{"formula": "monoclinic Ag₂Au₆In", "sg": "C2/m, #12", "xc": "r2SCAN", "real relative permittivity (n² − k²) at 633 nm": -15, "imaginary relative permittivity (2nk) at 633 nm": 4.7}
{"formula": "rhombohedral PuZnPN", "sg": "R3̄m, #166", "xc": "r2SCAN", "real relative permittivity (n² − k²) at 633 nm": 4.9, "imaginary relative permittivity (2nk) at 633 nm": 7.5}
{"formula": "Sr2PtIn2", "sg": "C2/m", "xc": "r2SCAN", "real relative permittivity (n² − k²) at 633 nm": -2.6, "imaginary relative permittivity (2nk) at 633 nm": 14}
{"formula": "monoclinic SrLa₅As₆", "sg": "C2/m, #12", "xc": "r²SCAN+rVV10", "real relative permittivity (n² − k²) at 633 nm": 5.7, "imaginary relative permittivity (2nk) at 633 nm": 6.6}